Computed values

NaSrZrSbO6(110) slab in F-43m; DFT-r2SCAN; VBM depth below vacuum: 6.65 eV
BiMg2O4(311) slab in Fd-3m; DFT-r2SCAN; VBM depth below vacuum: 4.74 eV
K2Te3O7 in P-1, (01-2) surface; DFT-r2SCAN; VBM depth below vacuum: 5.78 eV
Cs2WO4(001) slab in Pnma; r²SCAN+rVV10; VBM depth below vacuum: 5.72 eV
Na2HfSi2O7(1-10) slab in P-1; DFT-r2SCAN; VBM depth below vacuum: 5.80 eV
Mg4CdSe5(11-20) slab in R3m; r²SCAN+rVV10; VBM depth below vacuum: 6.19 eV
shirokshinite (KNaMg2Si4O10F2), (001)-oriented surface; DFT-PBEsol; VBM depth below vacuum: 5.99 eV
Bi(N3)3(010) slab in P-1; DFT-r2SCAN; VBM depth below vacuum: 7.33 eV
2H-AgGaO2(10-10) slab; DFT-r2SCAN; VBM depth below vacuum: 5.59 eV
LaHf2F11(010) slab in Ibam; r²SCAN+rVV10; VBM depth below vacuum: 10.31 eV
Sc2O2Se(01-11) slab in P-3m1; DFT-r2SCAN; VBM depth below vacuum: 4.92 eV
BaNd2NiO5(010) slab in Immm; r²SCAN+U (remark: 4f levels left out); VBM depth below vacuum: 5.44 eV
Rb2Zn3S4(001) slab in Ibam; DFT-r2SCAN; VBM depth below vacuum: 2.76 eV
Na9ScMo6O24(11-20) slab in R-3; DFT-r2SCAN; VBM depth below vacuum: 7.04 eV
BaW3O10(100) slab in P21/c; DFT-r2SCAN; VBM depth below vacuum: 7.61 eV
Cs5ReO6(010) slab in C2/m; r²SCAN+rVV10; VBM depth below vacuum: 2.78 eV
C3O6N8(010) slab in P21212; r²SCAN+rVV10; VBM depth below vacuum: 7.72 eV
AcSiS3(10-2) slab in P21/c; DFT-r2SCAN; VBM depth below vacuum: 5.12 eV
GaS2(010) slab in P-1; r²SCAN+D4; VBM depth below vacuum: 5.32 eV
MgZnO2(110) slab in I-42d; DFT-r2SCAN; VBM depth below vacuum: 5.77 eV
Ba2GeP2(11-1) slab in P21/c; r²SCAN+rVV10; VBM depth below vacuum: 2.95 eV
LuInO3(11-20) slab in P63cm; DFT-r2SCAN; VBM depth below vacuum: 5.95 eV
GaN(10-10) slab; DFT-r2SCAN; VBM depth below vacuum: 5.86 eV [experiment: GaN (P63mc): ionisation energy = 7.5 eV (p-type; sum of electron affinity and band gap)]
orthorhombic DyFeO3(121) slab; r²SCAN+U (remark: 4f levels left out); VBM depth below vacuum: 6.06 eV